* LiAg2Cd (Fm-3m, no. 225), neutral Li antisite on the Cd site (Li_Cd), 32-atom supercell: LAK DOS within ~0.4 eV of EF 0.299 states/eV per atom